Computed values

Task: estimate the DFT-r2SCAN result for interstitial H in amorphous In-Ga-Zn-O with an In:Ga:Zn atomic ratio of 1:3:6 (charge: 0, H–Zn bonds: 1.81 Å and 1.83 Å, nearest O to H: 2.18 Å) (remark: a learned potential made the glass).
Answer: net atomic charge of H from Bader analysis -0.17 e

Task: estimate the r²SCAN-D4//PBE0-D3(BJ) result for the gas-phase reaction SiCl3CH2CHCH2 → CH2CHCH2Cl + SiCl2 (remark: not checked against measurements).
Answer: molar reaction enthalpy at 298 K 322.3 kJ/mol

Q: What does r²SCAN + harmonic transition-state theory give for a Ge dangling bond back-bonded to three Ge atoms near the Al$_2$O$_3$/Ge(001) interface (0.7 Å into the Ge from interface 1, the upper (001) face of Ge against Al2O3, total charge 0, reaction: Ge• + H2O → Ge-OH + H) (remark: one path at one site in one model; the released atom ends up bonded, not free; only H's modes are counted, with one too many at the saddle; no tunnelling; not checked against measurements)?
A: The kinetic isotope effect on the reverse rate constant, k$_H$/k$_D$, at 125 °C is 2.6 and the kinetic isotope effect on the reverse rate constant, k$_H$/k$_D$, at 400 °C is 1.7.

Task: estimate the RPBE//rev-vdW-DF2 result for ScBr$_3$* + H* -> ScBr$_2$* + HBr* on Al/Sc-terminated Al$_3$Sc (111) (remark: no saddle, and the path may rise further; the top lies below the separated reactants or products).
Answer: top of the proposed energy profile, referenced to the individually adsorbed reactants 2.27 eV